[optB88-vdW+U] Co2 Cu1 O4 Sr1 (#123) (remark: doubtful: it includes the strain energy of another functional's geometry): energy of mixing from SrCu3O4 and SrCo3O4 in the P4/mmm structure = -33.44 meV/atom